Computed values

DD-PBE0 on HSE06 geometries run on GaAs (gallium arsenide), Zn-Ga pair (Zn_Ga–Ga_As), charge 0, spin 1/2, about Cs symmetry, nucleus: As with 4 Ga at 2.46 to 2.48 Å, 3.77 Å from the atom with the most spin, mean of 2 alike (remark: probably depends on the cell's size) finished: arsenic-75 quadrupolar coupling constant CQ = 21.5 MHz, local spin population from Voronoi analysis = 0.028 electrons
r2SCAN on HSE06 geometries run on argutite (germania), vacancy-As pair (Vac_O–As_Ge), charge 0, spin 1/2, about Cs symmetry, nucleus: As with 5 O at 1.90 to 2.00 Å, part of the defect, 2.79 Å from the atom with the most spin (remark: this charge is never the stable one) finished: arsenic-75 quadrupolar coupling constant CQ = -107 MHz, local spin population from Voronoi analysis = 0.082 electrons
hybrid DFT (HSE06) run on 4H-silicon carbide, Ti-As pair (Ti_Si–As_Si), 4H polytype, charge 0, spin 1/2, on the hexagonal site of Si and the quasi-cubic site of Si, about Cs symmetry, nucleus: As with 4 C at 1.89 to 1.94 Å, part of the defect, 3.2 Å from the atom with the most spin finished: arsenic-75 quadrupolar coupling constant CQ = -35.9 MHz, asymmetry parameter η = 0.14, local spin population from Voronoi analysis = 0.024 electrons, site-projected net spin of s character (PAW sphere) = 0.011 electrons, p-orbital spin population in the atom's PAW sphere = 0.006 electrons, atomic d spin population ρd (PAW sphere) = 0.002 electrons
r2SCAN on HSE06 geometries run on GaN (gallium nitride), Be-As pair (Be_Ga–As_N), charge 0, spin 1/2, about Cs symmetry, nucleus: As with 1 Be at 2.28 Å and 3 Ga at 2.29 to 2.30 Å, part of the defect and with the most spin finished: arsenic-75 quadrupolar coupling constant CQ = 187 MHz, local spin population from Voronoi analysis = 0.428 electrons